Compound  Symmetry  Case  Theory  ΔE vs. the undeformed cell [meV atom⁻¹]  Mean in-plane stress (negative in compression) [GPa]
V7Rh  I4/mmm  -1% biaxial strain in the (001) plane  rMS-RPBEl  2.699  -3.838